Computed values

According to DFT-PBE, the (110) surface of VTiTaC3 [I4mm] (6.5 Å film) (remark: doubtful: it includes the strain energy of another functional's geometry) has a surface energy per unit area of 1.41 J m⁻².

At the DFT-PBE level, ScTaO₄ (100) [Cmmm] (10.0 Å thick) (remark: doubtful: it includes the strain energy of another functional's geometry) shows a surface energy per unit area of 2.11 J m⁻².

According to DFT-PBE, hexagonal Na₃Sb (0001) [P6₃/mmc] (9.5 Å thick) has a surface energy per unit area of 0.26 J m⁻².

According to DFT (r2SCAN), beta-BeO (110) (8.2 Å thick) (remark: doubtful: the cell's symmetry or starting geometry may have kept it from a lower structure) has a surface energy per unit area of 3.88 J m⁻².

According to DFT (r2SCAN), beta-WP₂ (010) (22.3 Å thick) has a surface energy per unit area of 1.54 J m⁻².

According to DFT-PBE, chalcopyrite CdGeAs₂ (110) [I4̄2d] (8.4 Å thick) (remark: doubtful: it includes the strain energy of another functional's geometry) has a surface energy per unit area of 0.44 J m⁻².

According to SCAN, KO₃Br (112̄0) [R3m] (9.1 Å thick) (remark: doubtful: it includes the strain energy of another functional's geometry) has a surface energy per unit area of 0.21 J m⁻².

According to PET-MAD-S 1.6 (machine-learned potential), Nb₃Au₂ (001) [I4/mmm] (7.6 Å thick) has a surface energy per unit area of 1.51 J m⁻².

At the PET-MAD-S 1.6 (machine-learned potential) level, beta-Si₃N₄ (0001) (5.9 Å thick) shows a surface energy per unit area of 2.89 J m⁻². In experiments on Si3N4 (phase not stated), the mean surface energy is 1.8 J/m² (clean powder).

According to PBEsol+U, rocksalt NiO (001) (12.3 Å thick) (remark: doubtful: it includes the strain energy of another functional's geometry) has a surface energy per unit area of 0.11 J m⁻².

According to SevenNet-0 (machine-learned potential), FeSi-type RuGe (001) (7.3 Å thick) has a surface energy per unit area of 1.18 J m⁻².

According to DFT (r2SCAN), Zr₃Ti₂VC₆ (010) [C2/m] (14.3 Å thick) (remark: doubtful: it includes the strain energy of another functional's geometry) has a surface energy per unit area of 3.29 J m⁻².

According to DFT-PBEsol, In (001) [I4/mmm] (18.3 Å thick) (remark: doubtful: it includes the strain energy of another functional's geometry) has a surface energy per unit area of 0.58 J m⁻². As measured, In (I4/mmm) has a mean surface energy of 0.674 J/m² (high temperature, near melting point).

At the DFT-PBE level, B2 RuTi (110) [Pm3̄m] (8.7 Å thick) shows a surface energy per unit area of 2.55 J m⁻².

According to DFT-PBEsol, fcc NiH (001) (11.2 Å thick) (remark: doubtful: it includes the strain energy of another functional's geometry) has a surface energy per unit area of 1.63 J m⁻².

According to DFT (LDA), the (11-20) surface of Cd2SeTe [P3m1] (11.1 Å film) (remark: doubtful: it includes the strain energy of another functional's geometry) has a surface energy per unit area of 0.36 J m⁻².

According to DFT-PBE, SnS₂ (001) [Fd3̄m] (7.9 Å thick) has a surface energy per unit area of 0.29 J m⁻².

According to DFT (LDA), the (11-20) surface of InAlN2 [P3m1] (8.3 Å film) (remark: doubtful: it includes the strain energy of another functional's geometry) has a surface energy per unit area of 1.70 J m⁻².

At the PET-OMat-S (machine-learned potential) level, MnVBi₂ (112̄0) [P3̄m1] (6.3 Å thick) shows a surface energy per unit area of 0.81 J m⁻².

At the DFT-PBEsol level, HfMoN₂ (112̄0) [P6̄m2] (8.9 Å thick) shows a surface energy per unit area of 1.69 J m⁻².

At the DFT-PBE level, IrRhNiAl₃ (110) [P4mm] (4.2 Å thick) shows a surface energy per unit area of 1.84 J m⁻².

According to PW91, FeB-type HfSi (001) (10.4 Å thick) (remark: doubtful: it includes the strain energy of another functional's geometry) has a surface energy per unit area of 2.29 J m⁻².

At the DFT-PBE level, PbGeSSe (010) [Pmn2₁] (11.5 Å thick) shows a surface energy per unit area of 0.09 J m⁻².

According to DFT-PBEsol, HfTaO₄ (101) [P4/mmm] (8.6 Å thick) has a surface energy per unit area of 1.08 J m⁻².

At the DFT (r2SCAN) level, PbF₂ (001) [P4₁2₁2] (10.0 Å thick) shows a surface energy per unit area of 0.37 J m⁻².

According to rigid-ion Morse (force field), the (0001) surface of α-quartz GeO2 [P3121] (9.5 Å film) has a surface energy per unit area of 1.22 J m⁻².

At the DFT-PBE level, the (110) surface of TiNbC2 [P4/mmm] (4.4 Å film) (remark: doubtful: it includes the strain energy of another functional's geometry) shows a surface energy per unit area of 1.69 J m⁻².

According to DFT (LDA), ordered W₀.₅Mo₀.₅N (100) [Imm2] (7.2 Å thick) (remark: doubtful: it includes the strain energy of another functional's geometry) has a surface energy per unit area of 2.62 J m⁻².

According to DFT-PBEsol, ZnPbNP (112̄0) [P3m1] (5.7 Å thick) has a surface energy per unit area of 0.70 J m⁻².

At the DFT-PBE level, TaSiC₂ (112̄0) [R3m] (8.0 Å thick) (remark: doubtful: it includes the strain energy of another functional's geometry) shows a surface energy per unit area of 1.87 J m⁻².

According to DFT-PBE, ordered In₀.₂₅Ga₀.₂₅Al₀.₅N (100) [I4̄] (9.1 Å thick) (remark: doubtful: it includes the strain energy of another functional's geometry) has a surface energy per unit area of 2.44 J m⁻².

At the DFT-PBEsol level, Ni₃Al₄ (001) [C2/m] (9.1 Å thick) shows a surface energy per unit area of 1.63 J m⁻².